PET-OMat-S (machine-learned potential) predicts that Al$_3$AsSb$_2$ (P$\bar{4}$m2, #115) (+1.5% uniaxial strain along [001]) has an energy relative to the unstrained structure of 1.113 meV per atom and a longitudinal stress in uniaxial tension (+) or compression (−) of 0.873 GPa.

PET-OMAD-S (machine-learned potential) gives Ga$_2$Al$_2$NP$_3$ (Pm, #6) (+1.5% shear strain between [010] and [001]) an energy relative to the unstrained structure of 0.659 meV per atom and a τ$_{shear}$ of 0.768 GPa.

PBE+D3(BJ) predicts that HfSSe (P3m1, #156) (+2% uniaxial strain along [11-20]) has an energy relative to the unstrained structure of 3.063 meV per atom and a longitudinal stress in uniaxial tension (+) or compression (−) of 2.356 GPa.

PET-OMat-S (machine-learned potential) gives Ga3AlN4 (P3m1) (+1% biaxial strain in the (10-10) plane) an energy relative to the unstrained structure of 2.705 meV per atom and an average in-plane normal stress (+ tensile, − compressive) of 3.723 GPa.